DFT results

Formula; Symmetry; Case; Method; Remark; Result
hafnium tin carbide MAX phase; P6_3/mmc; r2SCAN-optimized geometry; r²SCAN; -; mean Fermi velocity 7.94 ×10⁵ m/s
gas-phase reaction Ni(PMe3)4 → Ni(PMe3)3 + PMe3; -; -; PBE0-D3(BJ); -; "Ni-P distance to the leaving ligand in the reactant 2.123 Å; total Wiberg-Mayer bond order to the leaving ligand 0.44; relaxed force constant of the bond that breaks 166 N/m; Bader charge on the leaving ligand in the reactant 0.04 e; electronic dissociation energy to unrelaxed fragments 194 kJ/mol"
ferroelectric orthorhombic hafnium oxide; -; complex formed by O-site C and a H interstitial defect, charge -3, at a 4-fold site of O, C1 symmetry, local vibrational mode: the highest of 4; HSE06 at r2SCAN's lattice; -; harmonic wavenumber 1514 cm-1
a-In-Ga-O (cation ratio In:Ga = 1:1); -; "O atom (bonded to 3 In and 1 Ga; to 2 In and 1 Ga without the defect; 3.84 Å from the defect) at an O vacancy (charge 0; the missing O was bonded to 1 In and 2 Ga; nearest metals Ga at 1.7 Å, Ga at 1.7 Å, In at 2.5 Å, In at 2.9 Å and Ga at 3.2 Å)"; LAK on r2SCAN geometries; "such values missed their lab check; a learned potential made the glass"; quadrupole coupling C_Q of ¹⁷O -2.17 MHz
rearranged OH-terminated amorphous InGaZnO4 after adsorption of 0.9 HF/nm²; -; 1.16 nm² slab cell; r2SCAN+rVV10; one patch of a glass that a learned potential made; number of broken back bonds in the cell 0.0
tungsten disilicide; I4/mmm; S substituting for Si at the (110) stacking fault, 1/4[1-11] translation across the fault plane; PBEsol on r2SCAN geometries; not checked against measurements; "segregation energy (on the site nearest the fault plane, negative if bound) 0.366 eV; segregation energy (on the lowest site near the fault, negative if bound) 0.023 eV"
isolated neutral Mg–V atom pair; -; lowest-energy electronic solution found, classical scattering integral over the repulsive part of the pair potential, energy as E_CM; scalar-relativistic ωB97M-V; not checked against measurements; "momentum-transfer cross section (at 100 eV) 3.04 Å²; momentum-transfer cross section (at 300 eV) 1.64 Å²; momentum-transfer cross section (at 1000 eV) 0.730 Å²; momentum-transfer cross section (at 3000 eV) 0.327 Å²"
silicon; -; complex formed by a substitutional Ge atom and a N interstitial defect, charge 0, spin 1/2, about Cs symmetry, nucleus: Si with 4 Si at 2.33 to 2.36 Å, 3.73 Å from the atom with the most spin, mean of 2 alike; DD-PBE0 on HSE06 geometries; the isotropic part lacks core polarization; "isotropic ²⁹Si hyperfine coupling a -20.6 MHz; axial ²⁹Si hyperfine coupling b (A∥ = a + 2b) -3.31 MHz"
bare Pt(111) slab; -; "reaction MoO2Cl2 → MoO2Cl* + Cl* at a full inhibitor layer of (dimethylamino)trimethylsilane (bound by SiMe3(NMe2) → SiC5H14N* + ½ H2; 1.8 per nm²), in-plane cell area 1.67 nm²"; rev-vdW-DF2//r2SCAN+rVV10; not checked against measurements; "transition-state energy (relative to the separated reactants) -0.67 eV; shift of the transition-state energy by the inhibitor (inhibited less uninhibited surface, each at its best site) 0.43 eV; reaction energy (from the separated reactants to the adsorbed products) -0.79 eV"
the gas-phase reaction TiCp(OMe)3 + H2 → TiCpH(OMe)2 + MeOH; -; -; transition-state theory on CCSD(T)//PBE0-D3(BJ); not checked against measurements; "log10 of the rate per molecule in s⁻¹ under 100 Pa of the co-reactant (200 °C) -13.1; log10 of the rate per molecule in s⁻¹ under 100 Pa of the co-reactant (300 °C) -10.2; log10 of the rate per molecule in s⁻¹ under 100 Pa of the co-reactant (400 °C) -8.2"
a free-standing (001) film of 6 cation layers cut from tetragonal (P42/nmc) Hf0.5Zr0.5O2; -; indexed on a 3.6 × 3.6 × 5.2 Å cell, Hf and Zr in alternate planes, with 1 H2O taken up on each face per 26 Å² cell; r2SCAN+rVV10; "this method missed its lab check; the film left that phase as it relaxed, and what it became depends on the search"; energy change from the bare film (per H2O taken up, negative if favorable) -2.172 eV
loss of one H atom from adsorbed NH2NH to the Ir(211) surface, leaving NHNH* and H*; -; -; rev-vdW-DF2; -; "N-H distance in the transition state (breaking bond) 1.41 Å; magnitude of the transition state's imaginary frequency (rigid slab) 1253 cm-1; net Bader charge on the adsorbate in the transition state -0.19 e; zero-point correction to the forward barrier -0.23 eV"